Calculated properties

compound, space group, system, method, remark, result
rutile SnO2, P42/mnm, "Ga on Sn's site next to Zn on Sn's site, charge -2, spin 1/2, about Cs symmetry, nucleus: Sn with 6 O at 2.06 to 2.07 Å, 4.82 Å from the atom with the most spin, mean of 2 alike", hybrid DFT (HSE06), -, net spin on the atom (in its Voronoi cell) 0.000 electrons
AbC BcA stacking configuration of the parallel MgBr2-on-SnSe2 bilayer, -, "sites lettered from the bottom, anions in capitals, strained to a common lattice", HSE06-D3(BJ) on r²SCAN+rVV10 geometries, not checked against measurements, electrostatic potential step (vacuum above minus below) 85.8 mV
amorphous oxide of In and Ga in the atomic ratio 2:1, -, "In atom (bonded to 5 O at 2.09 to 2.21 Å), defect-free, quenched sample 3", LAK on r²SCAN geometries, "such values missed their lab check, which had only other elements; a learned potential made the glass", quadrupole coupling C_Q of ¹¹⁵In 206 MHz
rock salt Al0.67Sc0.33N with Si on 4.17% of the cation sites and C on 4.17% of the anion sites, -, "stress-free, one quasi-random Al30Sc16Si2C2N46 cell", r²SCAN+rVV10, -, effective coordination number of N 5.7; mean bond length of N 2.092 Å; effective coordination number of C 5.6; mean bond length of C 2.068 Å
"lutetium-doped HfO2 in the polar Pca2_1 phase, Lu on 6.25% of cation sites with compensating V_O on 1.56% of O sites", -, "(111) film at -2% biaxial strain, one quasi-random Hf30Lu2O63 cell, single domain, axis 1 the long one and 3 along the polarization as counted from fluorite", DFT-PBEsol, not checked against measurements, elastic constant C44 87 GPa; elastic constant C55 90 GPa; elastic constant C66 127 GPa
a-InGaZnO (In:Ga:Zn = 2:1:2), -, "O atom (bonded to 2 In and 2 Ga; 2.90 Å from the defect) at an O vacancy holding two H (charge +2; as one H on metal and a hydroxyl; the missing O was bonded to 2 In and 1 Zn; nearest metals In at 1.8 Å, Zn at 2.5 Å, Zn at 2.7 Å, In at 2.8 Å and Zn at 3.2 Å)", DFT (r2SCAN), "not checked against measurements; a learned potential made the glass; the structure isn't a minimum in HSE06; includes a lasting rearrangement of the glass; without the cell's charged background, about 0.2 eV higher per unit of positive charge; with the core hole its sign may differ", initial-state O 1s binding-energy shift (relative to its element's mean in the defect-free film) 0.69 eV; initial-state O 1s binding-energy shift (relative to the same atom without the defect) -0.10 eV
reaction of H3PO4 with Hf(OH)3–OHf(OH)3 (model compound for HfO2) that cleaves the Hf–O linkage in aqueous solution, -, "1 further explicit water, etchant at 1 mol/L, a path on which the metal first binds the new group", r²SCAN-D4/SMD//B3LYP-D4, "this method missed its lab check; the change with temperature is unreliable; the metal has fewer neighbors than in many solids, so may react far more easily than its film; the metal may hold too few waters; ωB97M-V's barriers on metals are below measured ones; forms with a further bridge, which can be much lower, were left out", "log10 of the Eyring rate per bond in s⁻¹ (80 °C, 1 mol/L of etchant) 4.6; log10 of the Eyring rate per bond in s⁻¹ (160 °C, 1 mol/L of etchant) 5.8"
gas-phase abstraction Ir(MeCp)(chd) + F → Ir(cyclo[CH2CHCHCHCHCH])(MeCp) + HF, -, "chd: 1,3-cyclohexadiene", r²SCAN-D4//ωB97X-D3(BJ), the same calculation in ωB97M-V missed its lab check on transition metals' reaction enthalpies, reaction enthalpy at 298 K -202.8 kJ/mol
amorphous hydrogenated silicon carbide (a-SiC:H) containing 42 at.% hydrogen (Si40C44H60 model), -, "reaction Si-CH3 + CH3OH → Si-OCH3 + CH4 of one molecule with one Si-CH3 bond, at one 1.89 Å bond picked as typical, with the attacked Si bonded to 4 C, and the leaving C to 3 H and 1 Si at angles of 111°, 111° and 112° to the bond", rev-vdW-DF2 on r²SCAN+rVV10 geometries, the same calculation in r2SCAN+rVV10 missed its lab check on reaction energies; the glass is a bond-switching model, "reaction energy (from the free gas and the empty glass, with the by-product removed to the gas, negative if favourable) -1.08 eV"
reactant complex of the gas-phase ligand exchange Pt(CH3)2(cod) + Al(N(CH3)2)3 → Pt(N(CH3)2)(CH3)(cod) + Al(N(CH3)2)2(CH3), -, "singlet; cod: 1,5-cyclooctadiene", PW6B95-D3(BJ)//ωB97X-D3(BJ), not checked against measurements, enthalpy at 298 K relative to the separated reactants -40.4 kJ/mol
unsupported (001) nanosheet comprising 6 cationic layers of orthorhombic Pca21-ZrO2, -, "polar axis c, 1×2 cell, with 2 × (OH⁻ added on the positive face and H⁺ added on the negative face), doped with 2 Lu for Zr and 1 O vacancy per 53 Å² cell, dopants in the outermost cation layer at the polarization's positive face", one-shot HSE06 on r²SCAN+rVV10 orbitals and geometries, not checked against measurements; sensitive to the arrangement of H; the k-mesh can miss a band edge; 4f levels left out, ionisation energy (polarization's positive face) 7.72 eV; ionisation energy (polarization's negative face) 6.22 eV; electron affinity (polarization's positive face) 2.80 eV; electron affinity (polarization's negative face) 1.30 eV; theoretical band gap (counting any surface states) 4.9 eV
cubic Ni3Si (trinickel silicide), Pm-3m, "Rh impurity, rich limits set by the pure elements or spontaneous vacancies, ignoring other compounds", RPBE on r²SCAN geometries, not checked against measurements, "equilibrium activation energy of diffusion as an interstitial, from its most stable site (Ni-rich) 4.12 eV; equilibrium activation energy of diffusion as an interstitial, from its most stable site (Si-rich) 4.69 eV"